Simulation summary

formula & system & theory & remark & result \\
\hline
reaction Ru(Me-amd)2(CO)2* → Ru(Me-amd)2(CO)* + CO* on Ru(0001) precovered with 10.1 H per nm² & 1.59 nm² cell, Me-amd: N,N'-dimethylacetamidinate & harmonic transition-state theory on rev-vdW-DF2 & this method missed its lab check on clean surfaces' barriers; the search may have missed a lower arrangement of the layer; may be too fast, as any rise to the separated fragments isn't counted & log10 of the forward rate constant in s⁻¹ (400 °C) 10.3 \\
the reaction (CH3)2NNH2* → N(CH3)2* + NH2* on Ir(111) precovered with 1.9 (Cp) per nm² & 1.61 nm² cell & harmonic transition-state theory on r2SCAN+rVV10//rev-vdW-DF2 & the same calculation in rev-vdW-DF2 missed its lab check on clean surfaces' barriers; the layer has a lower arrangement that the search missed; may be too fast, as any rise to the separated fragments isn't counted & log10 of the forward rate constant in s⁻¹ (200 °C) 10.3; log10 of the forward rate constant in s⁻¹ (300 °C) 10.7; log10 of the forward rate constant in s⁻¹ (400 °C) 10.9 \\